Calculated properties

transition-state theory on HSE06-D3(BJ)//r²SCAN+rVV10 run on amorphous SiO₂ surface with an OH density of 4.1 nm⁻², reaction O-[C6H15Si]* + MoCl5 → O-MoCl4* + [C6H15Si]Cl at a full inhibitor layer of (tert-butyl)(dimethylamino)dimethylsilane (bound by SiMe2(tBu)(NMe2) + H* → SiC6H15* + C2H7N; 2.1 per nm²), lateral cell area 1.45 nm², under 10 Pa of gas (remark: not checked against measurements; a higher saddle may lie on the way; one patch of a glass that a learned potential made; the slab has a lower form; with estimated vibrations) finished: log10(k/s⁻¹) from the adsorbed state at 400 °C = -12.6
transition-state theory on optB88-vdW//r²SCAN+rVV10 run on bare TiN(100), reaction HfCp(OMe)3 → C8H13HfO3* + H* (by C-H scission, with the H going to the surface's N; HfCp(OMe)3 = (cyclopentadienyl)trimethoxohafnium), 1.16 nm² cell, gas at 10 Pa (remark: r2SCAN+rVV10 missed its lab check on sticking probabilities; crowded by its periodic images) finished: log10(k/s⁻¹) from the adsorbed state at 250 °C = 1.4
transition-state theory on rev-vdW-DF2//r²SCAN+rVV10 run on clean (111) facet of Cu, reaction Hf(NMe2)4 → Hf(NMe2)3* + NMe2* (Hf(NMe2)4 = tetrakis(dimethylamido)hafnium) at a full inhibitor layer of methanesulfonic acid (bound by MeSO3H → CH3SO3* + ½ H2; 5.4 per nm²), lateral cell area 1.48 nm², under 10 Pa of gas (remark: not checked against measurements; a lower path may exist; the inhibitors move aside, over an unknown barrier; the reference layer relaxed to a lower form; with estimated vibrations) finished: log10(k/s⁻¹) from the adsorbed state at 250 °C = -9.5
transition-state theory on HSE06-D3(BJ)//r²SCAN+rVV10 run on Cu₂O(100) with 5.6 bridging OH per 100 Å² (model for the native oxide on copper), reaction C3H9Si* + H2O → C3H10OSi + H* at a full inhibitor layer of (dimethylamino)trimethylsilane (bound by SiMe3(NMe2) + H* → SiC3H9* + C2H7N; 2.8 per nm²), lateral cell area 1.43 nm², under 10 Pa of gas (remark: r2SCAN+rVV10 missed its lab check on layers' densities and losses; with estimated vibrations) finished: log10(k/s⁻¹) from the adsorbed state at 250 °C = 2.2
transition-state theory on rev-vdW-DF2//r²SCAN+rVV10 run on a-Si₃N₄ surface bearing 4.3 NH₂ groups and 4.3 NH groups per nm², reaction [C2H3O2]* + Ru(EtCp)(NC4H4) → EtCp* + [C2H3O2]Ru(NC4H4) (Ru(EtCp)(NC4H4) = (ethylcyclopentadienyl)(pyrrolyl)ruthenium) at a full inhibitor layer of acetic acid (bound by AcOH + NH2* → C2H3O2* + NH3; 4.3 per nm²), less one molecule per cell,, lateral cell area 1.16 nm², under 10 Pa of gas (remark: not checked against measurements; from a constrained structure, not a true saddle; its edge-sharing tetrahedra may be unusually reactive; one patch of a glass that a learned potential made; the slab has a lower form; with estimated vibrations) finished: log10(k/s⁻¹) from the adsorbed state at 250 °C = -37.6
transition-state theory on rev-vdW-DF2//r²SCAN+rVV10 run on amorphous Al₂O₃ surface with an OH density of 7.2 nm⁻², reaction O-H* + MoCl5 → O-MoCl4* + HCl at a full inhibitor layer of pivalic acid (bound by tBuCOOH + OH* → C5H9O2* + H2O; 3.6 per nm²), lateral cell area 1.11 nm², under 10 Pa of gas (remark: not checked against measurements; from a constrained structure, not a true saddle; one patch of a glass that a learned potential made; the slab has a lower form; with estimated vibrations) finished: log10(k/s⁻¹) from the adsorbed state at 400 °C = -23.7
transition-state theory on optB88-vdW//r²SCAN+rVV10 run on amorphous HfO2 with 6.7 OH per nm², reaction HfCl4 → HfCl3* + Cl* at a full inhibitor layer of aniline (bound by aniline + OH* → C6H6N* + H2O; 4.2 per nm²), 1.19 nm² cell, gas at 10 Pa (remark: not checked against measurements; an unconfirmed saddle; one patch of a glass that a learned potential made; other bonds change too; with estimated vibrations) finished: log10(k/s⁻¹) from the adsorbed state at 250 °C = -6.4
transition-state theory on rev-vdW-DF2//r²SCAN+rVV10 run on clean (0001) facet of Ru, reaction Hf(NMe2)4 → Hf(NMe2)3* + NMe2* (Hf(NMe2)4 = tetrakis(dimethylamido)hafnium) at a full inhibitor layer of 1,2,4-triazole (bound by triazole → C2H3N3*; 3.8 per nm²), lateral cell area 1.57 nm², under 10 Pa of gas (remark: not checked against measurements; an unconfirmed saddle; the inhibitors move aside, over an unknown barrier; with estimated vibrations) finished: log10(k/s⁻¹) from the adsorbed state at 250 °C = -3.8
transition-state theory on optB88-vdW//r²SCAN+rVV10 run on bare Mo(110), reaction [C6H17N2Si]* + Mo(CO)6 → [C6H17N2Si]Mo(CO)5* + CO at a full inhibitor layer of bis(dimethylamino)dimethylsilane (bound by SiMe2(NMe2)2 → SiC6H17N2* + ½ H2; 2.0 per nm²), 1.54 nm² cell, gas at 10 Pa (remark: not checked against measurements; an unconfirmed saddle; other bonds change too; with estimated vibrations) finished: log10(k/s⁻¹) from the adsorbed state at 250 °C = -8.7
transition-state theory on rev-vdW-DF2//r²SCAN+rVV10 run on clean (110) facet of W, reaction Ru(tmm)(CO)3 → Ru(tmm)(CO)2* + CO* (Ru(tmm)(CO)3 = tricarbonyl(trimethylenemethane)ruthenium) at a full inhibitor layer of acetic acid (bound by AcOH → C2H3O2* + ½ H2; 7.4 per nm²), lateral cell area 1.48 nm², under 10 Pa of gas (remark: not checked against measurements; from a constrained structure, not a true saddle; with estimated vibrations) finished: log10(k/s⁻¹) from the adsorbed state at 250 °C = -57.3